{"compound": "an O vacancy near the interface of SiO2 on relaxed Si0.25Ge0.75(001)", "system": "3.1 Å into the amorphous SiO2 from interface 1, at a site bonded to 2 Si", "method": "HISS", "remark": "one site in one model; one charge is only metastable; not converged with the cell's size; the same calculation in HSE06 missed its lab check", "+2/+1 trap level above the Si0.25Ge0.75 valence band edge [eV]": -0.60, "+2/0 trap level above the Si0.25Ge0.75 valence band edge [eV]": -1.57, "+1/0 trap level above the Si0.25Ge0.75 valence band edge [eV]": -2.54}
{"compound": "wurtzite aluminium nitride", "space_group": "P6_3mc", "system": "silicon-boron pair (Si_Al–B_Al), charge 0, spin 1/2, about C1 symmetry, nucleus: B with 3 N at 1.59 Å and 1 Al at 2.46 Å, part of the defect and with the most spin", "method": "PBEsol on HSE06 geometries", "isotropic hyperfine parameter a for ¹¹B [MHz]": 83.2, "¹¹B anisotropic hyperfine constant b (A∥ = a + 2b) [MHz]": 29.3, "nuclear quadrupole coupling constant of ¹¹B [MHz]": 0.30, "net unpaired spin inside the atomic Voronoi polyhedron [electrons]": 0.421}
{"compound": "neutral hydrolysis in water of the Si–C linkage in SiF3–C2H5 (cluster model of a low-k film as made or after plasma exposure)", "system": "associative pathway in pure water, 3 extra explicit H2O", "method": "ωB97M-V/SMD//B3LYP-D4", "remark": "this method missed its lab check; in ωB97M-V/SMD it lies below a neighboring minimum, so is no barrier from that side", "ΔG_TS1 relative to the sum of the isolated reactants (Si–O bond making, T = 25 °C) [kJ mol⁻¹]": 32.1}
{"compound": "amorphous ternary oxide containing gallium and zinc in a mole ratio of 2 to 1", "system": "Ga atom (bonded to 5 O; 3.45 Å from the defect) at interstitial H (charge +1; as a hydroxyl; nearest metals Ga at 2.4 Å, Ga at 2.5 Å, Zn at 2.5 Å, Ga at 2.6 Å and Ga at 3.4 Å)", "method": "LAK on r²SCAN geometries", "remark": "such values missed their lab check; a learned potential made the glass; includes a lasting rearrangement of the glass", "NQCC C_Q for Ga-71 [MHz]": 9.6}
{"compound": "indium on the hafnium site near the interface of a-HfO2 on a-In2O3", "system": "z = 5.4 Å into a-HfO2 (z = 0 at interface 1), bonding neighbors: 7 O", "method": "HSE", "remark": "one site in one model", "total spin magnetic moment (q = +1) [μ_B]": 0.00, "distance from the In atom to its nearest bonded neighbor, O, in the +1 charge state [Å]": 2.101, "partial charge of the indium atom from intrinsic atomic orbitals, charge state +1 [e]": 1.19}
{"compound": "3C-gallium monophosphide", "system": "hydrogen-hydrogen pair (H_i–H_i), charge 0, D2d symmetry, local vibrational mode: the 3rd highest of 3, mainly a rattling of the whole H2 molecule", "method": "HSE06 at r²SCAN's lattice", "harmonic vibrational frequency (64-site supercell, single k-point) [cm^-1]": 671}
{"compound": "(101) surface of α-cristobalite SiO2 with 4.9 Q³ silanols/nm²", "system": "band of the bend of CH bonded to two C and Hf (the 5th highest in wavenumber of 5 such; 3 modes per cell) at the reacting site before the step O-Hf(C5H5)(OH)2* + H2O → O-Hf(OH)3* + CpH (earlier: HfCp(NMe2)3 binds at O-H and loses NMe2 as HNMe2, then H2O replaces the grafted group's NMe2 with OH, releasing HNMe2 (twice)), cell area 1.6 nm²", "method": "GGA-PBEsol", "remark": "such values missed their lab check in r2SCAN+rVV10", "intensity-weighted centroid of the harmonic frequencies [cm^-1]": 790}
{"compound": "amorphous-phase GeS2", "system": "one Cl2 molecule, lowest-energy site in one cell, centered 3.49 Å from the nearest atom of the pristine glass, shortest contact Cl–S 2.54 Å", "method": "PBE0-D3(BJ) on r²SCAN+rVV10 geometries", "remark": "not checked against measurements; a learned potential made the glass; for the intact gas, which may also react with the glass", "energy of solution from the gas phase (negative if energetically favourable) [eV]": -0.57}
{"compound": "gaseous PhCF3", "system": "name: trifluoromethylbenzene", "method": "G0W0@ωB97X-D3(BJ)//ωB97X-D3(BJ)", "remark": "not checked against measurements", "electron binding energy of occupied level 17, numbered downward from the highest with degenerate levels taken together [eV]": 20.5, "electron binding energy of occupied level 18, numbered downward from the highest with degenerate levels taken together [eV]": 20.8, "electron binding energy of occupied level 19, numbered downward from the highest with degenerate levels taken together [eV]": 23.0, "electron binding energy of occupied level 20, numbered downward from the highest with degenerate levels taken together [eV]": 24.1, "electron binding energy of occupied level 21, numbered downward from the highest with degenerate levels taken together [eV]": 25.8, "electron binding energy of occupied level 22, numbered downward from the highest with degenerate levels taken together [eV]": 27.2}
{"compound": "an O vacancy near the interface of amorphous Al2O3 on amorphous InGaZnO4", "system": "0.4 Å into the amorphous Al2O3 from interface 2", "method": "r²SCAN", "remark": "one site in one model; a metastable level in HSE06; includes a wider rearrangement of the stack; the same calculation in HSE06 missed its lab check", "trap energy ET − EV for the +1/0 transition, with respect to the a-InGaZnO4 valence band [eV]": 1.49}
{"compound": "amorphous ternary oxide containing indium and gallium in a mole ratio of 2 to 1", "system": "O atom (bonded to 4 In; 3.98 Å from the defect) at interstitial H (charge +1; as a hydroxyl; nearest metals In at 2.3 Å, In at 2.5 Å, In at 2.8 Å, In at 2.8 Å and In at 2.8 Å)", "method": "HSE06 on r²SCAN geometries", "remark": "such values missed their lab check; a learned potential made the glass", "C_Q(¹⁷O) [MHz]": 1.29}
{"compound": "amorphous In-Ga-Zn oxide (In:Ga:Zn = 3:2:1)", "system": "Zn atom (bonded to 4 O; to 5 O without the defect; 3.97 Å from the defect) at interstitial H (charge -1; as H on metal; nearest metals Zn at 1.7 Å, In at 1.8 Å, In at 2.6 Å, In at 3.3 Å and Ga at 3.7 Å)", "method": "LAK on r²SCAN geometries", "remark": "such values missed their lab check; a learned potential made the glass; usually not the lowest form at this charge", "⁶⁷Zn NQCC (C_Q) [MHz]": 47.9}
{"compound": "anatase TiO2", "space_group": "I41/amd", "system": "In on Ti's site", "method": "r²SCAN", "Bader charge on In for defect charge state q = +2 [e]": 2.02, "Bader charge on In for defect charge state q = +1 [e]": 2.06, "Bader charge on In for defect charge state q = 0 [e]": 2.06, "Bader charge on In for defect charge state q = -1 [e]": 2.06}
{"compound": "clean TiN(100) surface", "system": "one impact of a neutral 5 eV O atom, incident along the normal, aimed at a point 0.1 Å from the highest Ti atom, on a line that passes 0.10 Å from Ti 0.2 Å below the top and 0.10 Å from N 2.2 Å below the top, slab at 0 K", "method": "r²SCAN molecular dynamics", "remark": "not checked against measurements; the total energy wasn't well conserved; one trajectory, not a mean", "kinetic energy Ek of O after scattering from the surface [eV]": 2.59, "E_f/Ei of the scattered O [%]": 51.9}
{"compound": "pristine Rh(111)", "system": "gain peak (mostly the symmetric C-H stretch of CH3 bonded to C) in the infrared difference spectrum (after less before, reacting groups only, field normal to the surface, 20 cm-1 line width) of the step ZnEt2 → ZnEt* + Et*, cell area 1.0 nm²", "method": "r²SCAN+rVV10", "remark": "not checked against measurements; the product may have lower forms", "ΔIIR gained per cell (equal-height single line) [km/mol]": 1.4}
{"compound": "o-ZrO2 (Pca2_1) anion-doped with Se on 6.25% of the anion sublattice", "system": "stress-free Zr32O60Se4 supercell, uniform polarization switching through the Pbcm phase, oxygen passing through the cation planes", "method": "r²SCAN+rVV10", "volume per cation at the transition state [Å3]": 35.19, "theoretical E_gap (at the transition state) [eV]": 2.43}
{"compound": "zinc-blende GaAs", "space_group": "F-43m", "system": "Cu on Ga's site next to Ga on As's site, in its lowest form at each charge", "method": "DD-r²SCAN", "remark": "the spin is unsure", "relaxation volume of the defect with charge 0 [Å3]": 0.1, "lowest (most negative or least positive) strain derivative of the formation energy among defect orientations, (001) biaxial tension, q = 0 [meV/%]": -40, "(dE_f/dε_∥)_max over orientations, (001) biaxial strain, tension positive, q = 0 [meV/%]": 20, "dE_f/dε for uniaxial stress ∥ [110] (ε > 0 in tension, q = 0, min. over orientations) [meV/%]": -87, "strain sensitivity of the defect formation energy under [110] uniaxial tensile stress, signed maximum over orientations (q = 0) [meV/%]": 47}
{"compound": "the aqueous cleavage of the Si-N bond of SiF3-NHSiH3 (a cluster model of silicon nitride) by HF2⁻ with NH4⁺", "system": "3 further explicit waters, etchant at 1 mol/L, its parts already together, associative path", "method": "B3LYP-D4/C-PCM", "remark": "this method missed its lab check; ωB97M-V's Si-N barriers are far below those from measured etch rates", "increase in Gibbs energy at 25 °C across the pair of points setting the barrier in ωB97M-V [kJ mol⁻¹]": 34.3}
{"compound": "W substituting for Al at the coincidence interface of Al3Sc(111) with N-terminated TiN(111)", "system": "one solute atom per 0.87 nm², matched at 1:4 surface cells, rotated by 0°, TiN strained by -3.4% and -3.4%", "method": "r²SCAN", "remark": "not checked against measurements; an idealized interface, with no sites tried inside the TiN; a lower, rearranged form isn't counted; the conductor would break within itself first", "surface segregation energy of a substitutional solute from bulk Al3Sc onto the Al3Sc fracture surface (< 0 when bound) [eV]": 0.11}
{"compound": "m-hafnium(IV) oxide", "system": "strontium-nitrogen pair (Sr_Hf–N_O), charge +2, spin 1/2, on the O site with 3 Hf at a mean 2.08 Å, about C1 symmetry, nucleus: N with 2 O at 1.34 to 1.38 Å, 3 Hf at 2.44 to 2.91 Å and 1 Sr at 2.99 Å, part of the defect and with the most spin", "method": "r²SCAN on HSE06 geometries", "remark": "in a test radical the isotropic part was over 25% off the all-electron value", "isotropic ¹⁴N hfcc [MHz]": 62.6, "axial part b of the ¹⁴N hyperfine interaction (A∥ = a_iso + 2b) [MHz]": 43.2}
{"compound": "one Br atom on free-standing graphene with a divacancy", "method": "transition-state theory on HSE06-D3(BJ) on r²SCAN+rVV10 geometries", "remark": "not checked against measurements; bonds of the sheet break open; the atom probably desorbs more easily than it passes; rough, by a factor of ten or more; no tunnelling", "log10 of the rate constant in s⁻¹ for crossing the barrier through the sheet from the landing site at 25 °C": -17.8, "log10 of the rate constant in s⁻¹ for crossing the barrier through the sheet from the landing site at 400 °C": -1.4}
{"compound": "wurtzite zinc monoxide", "space_group": "P6_3mc", "system": "magnesium-silver pair (Mg_Zn–Ag_Zn), charge 0, spin 1/2, about C1 symmetry, nucleus: O with 1 Mg at 1.92 Å, 2 Zn at 1.97 to 1.99 Å and 1 Ag at 2.09 Å, 2.09 Å from the atom with the most spin", "method": "r²SCAN on HSE06 geometries", "remark": "in a test radical the isotropic part was over 25% off the all-electron value", "isotropic part of the ¹⁷O hyperfine tensor [MHz]": -23.9, "A_dip(¹⁷O) (A∥ = A_iso + 2A_dip) [MHz]": -22.7}
{"compound": "bare Al(111) surface", "system": "C atom (in C4F4; bonded to 2 F and C, and to Al of the surface) of reacted hexafluorobutadiene (split into 2 × F (on Al) and C4F4 (on Al)), adsorbed at a surface density of 0.91 × 10¹⁴ per cm²", "method": "r²SCAN+rVV10", "remark": "other products may be lower", "carbon–fluorine bond length [Å]": 1.40, "length of the C–C bond [Å]": 1.48, "adsorbate–surface C–Al bond length [Å]": 2.08, "z − z(top heavy atom of the adsorbate-free surface) [Å]": 2.3}
{"compound": "polar Pca2₁ phase of ZrO2 with 6.25 cat.% Lu and compensating vacancies on 1.56% of O sites", "system": "epitaxially strained to the (001) plane of the polar phase at +2% biaxial strain, in its own lowest-energy orientation, single Zr30Lu2O63 SQS", "method": "GGA-PBEsol", "remark": "not checked against measurements", "theoretical E_gap (counting any defect levels) [eV]": 3.39}